Calculated properties

With r2SCAN+rVV10, we obtain for amorphous 70.1SiO<sub>2</sub>·14.9Al<sub>2</sub>O<sub>3</sub>·11.7La<sub>2</sub>O<sub>3</sub>·3.2B<sub>2</sub>O<sub>3</sub> (remark: a learned potential made the glass) a density of 3.236 g/cm³, a Young's modulus of 68.724 GPa, a mean coordination of the cations of 4.495, a mean bond length of 1.897 Å and a formation energy of -3.151 eV/atom.
Calculations on amorphous Se-Ge (8 at.% Ge, balance Se) with DFT (r2SCAN) (remark: a learned potential made the glass) yield a static dielectric constant of 7.865.
With r2SCAN+rVV10, we obtain for amorphous Ta64Y31Ti5 oxide (remark: a learned potential made the glass) a Cahill-Pohl minimum thermal conductivity at 300 K of 0.79 W/(m K), a Cahill-Pohl minimum thermal conductivity at high temperature of 0.85 W/(m K), a longitudinal speed of sound of 4.24 km/s and a transverse speed of sound of 2.26 km/s.
With r2SCAN+rVV10, we obtain for amorphous hafnium lanthanum oxide (Hf0.57La0.43O1.785) (remark: a learned potential made the glass) an electronic dielectric constant of 4.31 and a static dielectric constant of 25.3.
Calculations on substitutional silicon on the zinc site in amorphous ZnSnO3 (avg. over sites, EF = 0 at the VBM, references Si (elemental) and Zn (hcp, A3)) with DFT (r2SCAN) (remark: the same calculation in HSE06 failed its lab check; a learned potential made the glass) yield a formation energy (charge +2) of -5.56 eV.
Calculations on amorphous AlSrLaON (34 at.% Al, 6.8 at.% Sr, 4.5 at.% La, 35 at.% O and 19.7 at.% N) with r2SCAN+rVV10 (remark: a learned potential made the glass; this method failed its lab check; its conductivities tend to be low) yield a Allen-Feldman thermal conductivity (600 K) of 1.15 W/(m K).
With r2SCAN+rVV10, we obtain for amorphous Si-Al-Mg-O (cation ratio Si:Al:Mg = 84:10:6) (remark: a learned potential made the glass) a mean Born charge (Al) of 2.65 e, a mean Born charge (Mg) of 1.99 e, a mean Born charge (O) of -1.62 e and a mean Born charge (Si) of 3.18 e.
Calculations on amorphous Hf83La17 oxynitride with 31% N with r2SCAN+rVV10 (remark: a learned potential made the glass) yield a density of 9.225 g/cm³, a Young's modulus of 144.691 GPa, a mean coordination of the cations of 6.145, a mean bond length of 2.205 Å and a formation energy of -3.090 eV/atom.
Calculations on amorphous indium silicon tin oxide (In0.74Si0.18Sn0.08O1.63) with r2SCAN+rVV10 (remark: a learned potential made the glass) yield a harmonic heat capacity (100 K) of 0.173 J/(g K), a harmonic heat capacity (150 K) of 0.251 J/(g K), a harmonic heat capacity (200 K) of 0.312 J/(g K), a harmonic heat capacity (250 K) of 0.357 J/(g K), a harmonic heat capacity (300 K) of 0.391 J/(g K) and a harmonic heat capacity (400 K) of 0.436 J/(g K).
Calculations on amorphous silicon barium boron oxide (Si0.38Ba0.35B0.27O1.515) with r2SCAN+rVV10 (remark: a learned potential made the glass) yield a longitudinal speed of sound of 4.24 km/s and a transverse speed of sound of 2.14 km/s.
With r2SCAN+rVV10, we obtain for amorphous Si83B17 oxynitride with 26% N (remark: a learned potential made the glass) a harmonic heat capacity (100 K) of 0.231 J/(g K), a harmonic heat capacity (150 K) of 0.384 J/(g K), a harmonic heat capacity (200 K) of 0.519 J/(g K), a harmonic heat capacity (250 K) of 0.636 J/(g K), a harmonic heat capacity (300 K) of 0.736 J/(g K) and a harmonic heat capacity (400 K) of 0.891 J/(g K).
Calculations on amorphous Sb31Ge20S49 with r2SCAN with HSE06's shift (remark: a learned potential made the glass; this method failed a lab check: Tauc gap, between like materials) yield a theoretical Tauc gap of 1.063 eV.
With r2SCAN+rVV10, we obtain for amorphous SiCaON (38.5 at.% Si, 3.3 at.% Ca, 14 at.% O and 44.2 at.% N) (remark: a learned potential made the glass) a harmonic heat capacity (100 K) of 0.186 J/(g K), a harmonic heat capacity (150 K) of 0.336 J/(g K), a harmonic heat capacity (200 K) of 0.473 J/(g K), a harmonic heat capacity (250 K) of 0.593 J/(g K), a harmonic heat capacity (300 K) of 0.694 J/(g K) and a harmonic heat capacity (400 K) of 0.845 J/(g K).
With hybrid DFT (HSE06), we obtain for a vacant nitrogen site in amorphous AlN (average over sites) (remark: this method failed its lab check in oxides; a learned potential made the glass; only 3 of 6 sites gave a value) an effective correlation energy U (charge 0) of 0.05 eV.
With r2SCAN+rVV10, we obtain for amorphous titanium lanthanum oxide (Ti0.68La0.32O1.84) (remark: a learned potential made the glass) a mean Born charge (La) of 4.45 e, a mean Born charge (O) of -2.59 e and a mean Born charge (Ti) of 4.90 e.
Calculations on substitutional lead on the niobium site in amorphous Nb2O5 (average over sites) with hybrid DFT (HSE06) (remark: this method missed its lab check; a learned potential made the glass) yield a vertical level above valence band (charge 0 to -1) of 2.59 eV, a vertical level below conduction band (charge 0 to -1) of 1.76 eV, a vertical level above valence band (charge -1 to -2) of 4.21 eV, a vertical level below conduction band (charge -1 to -2) of 0.12 eV, a vertical level above valence band (charge -2 to -1) of 1.61 eV and a vertical level below conduction band (charge -2 to -1) of 2.74 eV.